Calculated properties

According to PBE, monoclinic Mg$_3$Sr$_3$N$_4$ [P2/m, #10] (using the Ca$_3$Mg$_3$N$_4$ cell parameters) has a mean nearest-neighbour (NN) spacing of 2.141 angstrom and a d$_{avg}$ (Sr site to first-shell neighbours) of 2.629 angstrom.
According to PBEsol, monoclinic WMn$_3$Sb$_4$ [P2/m, #10] has a mean bond length between the Mn site and its 8 nearest neighbours of 2.689 angstrom.
At the PBE+D3(BJ) level, orthorhombic antimony sulfide iodide [Pnma, #62] (+2% equibiaxial strain in (001), other strain components zero) shows a m$_e$* of 0.33 mₑ.
At the PBE+D3(BJ) level, InGaAsBi [Pmm2] shows a V/N of 30.1 A^3/atom.